Si(100)-(2×1), with one H on each dimer atom, etch step (*Si)2(*SiH)CH + H(g) → (*Si)2CH2 + *SiH• (H• breaking the C-Si dimer bond, from the C side; C in place of the reacting Si atom), 1.18 nm² cell by r²SCAN+rVV10 → vibrational zero-point correction to the product energy with respect to the infinitely separated reactants 0.25 eV
single N-for-O substitution in a low-density model of amorphous InGaZnO4 at 5.24 g/cm³, at an O site originally bonded to Ga at 1.83 Å, Zn at 1.98 Å, In at 2.05 Å, Fermi level at the conduction band minimum, against ½N2 and ½O2 by DFT (r2SCAN) (remark: a learned potential made the glass; not checked against measurements, and a related check on crystals missed; one site in one model; the holes would rather be in the valence band) → defect formation energy, q = +1 6.17 eV
gas-phase dissociative ionization e⁻ + WCl5(OiPr) → WCl4(OiPr)⁺ + Cl + 2 e⁻ by PBE0-D3(BJ)//ωB97X-D3(BJ) (remark: not checked against measurements) → thermodynamic energy threshold E_thr at 0 K 10.13 eV
w-AlN:Sc with Sc at 33.3% of cation sites, stress-free, one quasi-random Al32Sc16N48 cell, uniform polarization reversal through the layered hexagonal structure by DFT (PBEsol) (remark: not checked against measurements) → energy barrier to polarisation reversal, ΔEb 52.7 meV per formula unit, energy difference between the reversed and initial states at fixed dopant positions 1.3 meV per formula unit
Ge-centred dangling bond with O₂Ge back-bonds near the interface of GeO2 on Ge(001), model #2, 1.1 Å into the amorphous GeO2 from interface 1, total charge +1, reaction: Ge-H + H on an anion → bare Ge + H2 by r²SCAN + transition-state theory with a kT/h prefactor (remark: one path at one site in one model; the bonds that change differ from those named; not checked against measurements) → log10 of the zero-point-energy-corrected forward reaction frequency in Hz (s⁻¹) at 125 °C -3.4, log10 of the zero-point-energy-corrected forward reaction frequency in Hz (s⁻¹) at 400 °C 3.5, log10 k_−1 (k_−1 in s⁻¹, reverse step, ZPE-corrected) at 125 °C 6.4, log10 k_−1 (k_−1 in s⁻¹, reverse step, ZPE-corrected) at 400 °C 9.3
monoclinic HfO2, W_Hf defect, charge -2, spin 1, about C1 symmetry, nucleus: O with 2 Hf at 2.00 to 2.09 Å and 1 W at 2.03 Å, 2.03 Å from the atom with the most spin by r²SCAN on HSE06 geometries (remark: this charge is never the stable one) → CQ(¹⁷O) -2.30 MHz, site spin magnetisation (Voronoi-cell integration) 0.082 electrons
amorphous In-Zn oxide (In:Zn = 1:1), O atom (of a hydroxyl; neighbours Zn at 2.06 Å (which has 4 O), In at 2.28 Å (6 O), In at 2.29 Å (6 O); H at 0.972 Å; 0.97 Å from the defect) at interstitial H (charge +1; as a hydroxyl; nearest metals Zn at 2.5 Å, In at 2.6 Å, In at 2.6 Å, Zn at 2.6 Å and Zn at 2.9 Å) by HSE06 ΔSCF on r²SCAN geometries (remark: a learned potential made the glass; includes a lasting rearrangement of the glass; without the cell's charged background, about 0.2 eV higher per unit of positive charge) → O 1s binding energy relative to the average for oxygen in the defect-free film 1.72 eV
MoOF4 + H → MoOF3 + HF reaction with all species adsorbed on Mo(110) by harmonic transition-state theory on r²SCAN+rVV10//rev-vdW-DF2 (remark: the same calculation in rev-vdW-DF2 missed its lab check on barriers; the saddle is only one stage's, and another may be higher; DFT didn't follow the whole path) → 200 °C forward rate constant per site at unit coverages, log10(k/s⁻¹) -3.4, 300 °C forward rate constant per site at unit coverages, log10(k/s⁻¹) -0.5, 400 °C forward rate constant per site at unit coverages, log10(k/s⁻¹) 1.5, log10 of the reverse rate coefficient in s⁻¹ per surface site at 300 °C, for unit coverages of the reacting species 9.5
gaseous AlCl(OMe), name: chloro(methoxo)aluminium by binary-encounter-Bethe (BEB) theory on Hartree-Fock orbitals with an ωB97M-V threshold (remark: not checked against measurements) → total electron-impact ionization cross section at the peak 10.1 Å², electron energy at which the ionization cross section peaks 72 eV
amorphous SiO2 with 4.1 OH per nm², band of the O-H stretch of hydrogen-bonded OH bonded to Si (one mode per cell) at the reacting site after the step O-H* + O-SiCl3* → (O)2SiCl2* + HCl (earlier: SiCl4 binds at O-H and loses Cl as HCl), 1.5 nm² cell by DFT (PBEsol) (remark: one small patch, and a learned potential made the glass; the product may have lower forms) → mean bond distance of the stretching bonds 0.983 Å
HfN (space group Fm-3m, No. 225), random substitution of nitrogen by hydrogen, 5.8 per 100 lattice sites, or 12% of the N sites by DFT (PBEsol) → closest H···H contact 3.15 Å, d_min(H–N) 3.12 Å, d_min(H–Hf) 2.17 Å, closest N···N contact 3.11 Å, d_min(N–Hf) 2.18 Å, closest Hf···Hf contact 3.08 Å
TiO2 in the rutile structure with Sn occupying 1 of the Ti sites in 8 formula units, (110) film clamped to the lattice of SnO2, space group Cm, the ideal rutile cell's axes a ≤ b by DFT (PBEsol) (remark: the same calculation in r2SCAN+rVV10 missed its lab check; the cell is polar, so this may be a frozen ferroelectric's response; r2SCAN+rVV10 missed a lab check of how strain shifts anatase's soft mode; undoped rutile TiO2 comes out much too soft) → soft-mode frequency (E ∥ a) 24 cm^-1, soft-mode frequency (E ∥ b) 24 cm^-1, soft-mode frequency along the c axis 125 cm^-1, ratio of the soft-mode dielectric strength to the ionic permittivity along a 0.51, soft-mode fraction of the ionic dielectric tensor component ε_ion,bb 0.51, relative weight of the soft mode in the phonon part of the permittivity (E ∥ c) 0.43